{"formula": "HOTl", "sg": "P-1", "case": "same cell size and shape as InHO", "xc": "HSE06+D3(BJ)", "calculated bandgap energy [eV]": 0.88}
{"formula": "ordered Bi2Se1.5Te1.5", "sg": "R3m", "case": "+2.4% strain along [11-20], no Poisson relaxation", "xc": "LDA", "calculated bandgap energy [eV]": 0.24}